- Ni$_3$Mo$_2$P (P6$_3$/mmc): PBEsol DOS within ~0.4 eV of E$_F$ 0.849 states/eV per atom
- ordered Ta$_{0.5}$Nb$_{0.5}$N (Pmm2), Se on the N site (Se$_{\mathrm{N}}$) (site 2 of 4), 1 in every 12 substituted: PBE DOS within ~0.4 eV of E$_F$ 0.117 states/eV per atom
- LaB$_6$ (Pm-3m), Al on the B site (Al$_{\mathrm{B}}$), 1 in every 24 substituted: r2SCAN+rVV10 DOS within ~0.4 eV of E$_F$ 0.129 states/eV per atom
- CuLa$_2$Si$_3$ (P-6m2), Sr on the La site (Sr$_{\mathrm{La}}$), 1 in every 8 substituted: PBEsol DOS within ~0.4 eV of E$_F$ 0.535 states/eV per atom
- cubic Laves phase Al$_2$Y, neutral Al vacancy (V$_{\mathrm{Al}}$), supercell of 48 atoms: r2SCAN+D3(BJ)-ATM (remark: doubtful: the average over energy may be far from the value at the Fermi level itself, and can even change the other way) DOS within ~0.4 eV of E$_F$ 0.501 states/eV per atom
- VWS₄ (#187), Br substitutional on S (next to 3 V), 6.25% Br doping: LDA DOS within ~0.4 eV of E$_F$ 0.311 states/eV per atom
- AuAg9In2 (Cmmm): r²SCAN DOS within ~0.4 eV of E$_F$ 0.277 states/eV per atom
- Zr5C2N3 (R-3m), Hf substituting for Zr (site 3 of 3), 6.67% Hf: PBEsol DOS within ~0.4 eV of E$_F$ 0.259 states/eV per atom
- bcc Ta, neutral interstitial H atom (H$_{\mathrm{i}}$), supercell of 32 atoms: PBEsol DOS within ~0.4 eV of E$_F$ 1.210 states/eV per atom
- ordered Si$_{0.5}$Ge$_{0.25}$Sn$_{0.25}$ (P3m1), In on the Si site (In$_{\mathrm{Si}}$) (next to 1 Ge and 3 Sn), 25% In substitution: MS2 DOS within ~0.4 eV of E$_F$ 0.142 states/eV per atom
- InGaSe2 (P4/mmm): LDA DOS within ~0.4 eV of E$_F$ 0.413 states/eV per atom
- CoVSi (Pnma): PBEsol DOS within ~0.4 eV of E$_F$ 0.788 states/eV per atom